First-principles data

We ran optB88-vdW on rev-vdW-DF2 geometries on an ordered monolayer of C6H6O (R-OH → RO* + ½ H2, R = phenyl) on bare Al(111) (4.15 molecules per nm², 2 per cell) (remark: not checked against measurements; noisy by about 0.05 eV) and found that its work function of the bare surface is 4.21 eV.